Computed values

Crystal	Symmetry	Case	Theory	Remark	E_f [eV]
Mg2SnGeO6	R3	neutral Sn vacancy defect, 40-atom supercell, elemental reference states	PW91	doubtful: it includes the strain energy of another functional's geometry	9.59